Simulation summary

We ran DFT-PBEsol on GdCu2Si2(100) in I4/mmm (5.9 Å thick) and found that its mean nearest-neighbour (NN) spacing is 2.464 angstrom, its vertical distance between the film's topmost and bottommost nuclei is 4.236 angstrom and its shortest interatomic distance d_min is 2.315 angstrom.